Simulation summary

r2SCAN+rVV10 on r2SCAN geometries predicts that amorphous Al₂O₃ with one added Rh atom (charge state 0, averaged over the lowest-energy site in each cell) (remark: not checked against measurements; a learned potential made the glass) has a solution energy (against bulk Rh) of 3.13 eV and a solution energy (against a free Rh atom) of -2.66 eV. HSE06 on r2SCAN geometries gives an extra Sn atom in organosilicate glass (SiCOH) with two methyl groups to three Si (charge +1, Fermi level at mid-gap, mean over cells' lowest sites) (remark: not checked against measurements; the glass is a bond-switching model) a solution energy (against a free Sn atom) of -0.65 eV. r2SCAN+rVV10 on r2SCAN geometries predicts that an extra Co atom in amorphous Si2N2O (charge +2, Fermi level at mid-gap, mean over cells' lowest sites) (remark: not checked against measurements; a learned potential made the glass; the guest binds to a flaw of the glass in some cells; the glass settled further in some cells) has a solution energy (against bulk Co) of 3.38 eV and a solution energy (against a free Co atom) of -1.51 eV. PBE0-D3(BJ) on r2SCAN+rVV10 geometries predicts that one Xe atom in amorphous Si₄₄N₆₂H₂₆ (a model of SiN:H at 20 at.% H concentration) (lowest-energy site in one cell, centered 0.73 Å from the nearest atom of the pristine glass, shortest contact Xe–H 2.42 Å) (remark: not checked against measurements; the glass is a bond-switching model; counted from a lower form of the glass) has a solution energy (from the free gas, negative if bound) of 0.57 eV. DD-PBE0 on r2SCAN geometries gives amorphous Ta₂O₅ with one added Ru atom (net charge +4, Fermi energy at midgap, cell average over ground-state sites) (remark: not checked against measurements; a learned potential made the glass) a solution energy (against a free Ru atom) of -4.75 eV. rev-vdW-DF2 on r2SCAN+rVV10 geometries gives one Ar atom in amorphous SiO2 of ordinary density, built by bond switching (at one cell's lowest site, centred 3.22 Å from the nearest atom of the undisturbed glass, closest contact Ar to O 3.24 Å) (remark: not checked against measurements; the glass is a bond-switching model) a solution energy (from the free gas, negative if bound) of -0.22 eV. RPBE on rescaled r2SCAN geometries gives one H atom captured by the Ti monovacancy in TiC (space group Fm3̄m, cubic) (H adjacent to 5 Ti, host C shifted off the regular sites, incl. vacancy formation, μ_H from H₂(g), μ_Ti from pure Ti) (remark: not checked against measurements) a solution energy (without zero-point energy) of 4.76 eV and a solution energy (with zero-point energy from r2SCAN) of 4.79 eV. RPBE on r2SCAN geometries predicts that W on the Si site in Ti₅Si₃ (space group P6₃/mcm, hexagonal) (remark: not checked against measurements) has a solution energy (against bulk W and bulk Si) of 3.23 eV.